Computed values

At the DFT-PBEsol level, monoclinic Ba4Cu2Sb3P [Cm, #8] shows a mean density of states in a window of roughly ±0.2 eV centred on E_F of 0.510 states/eV per atom.
At the DFT (r2SCAN) level, tetragonal Ca-Ag-Zn compound CaAg4Zn2 [I4/mmm, #139] shows a mean density of states in a window of roughly ±0.2 eV centred on E_F of 0.340 states/eV per atom.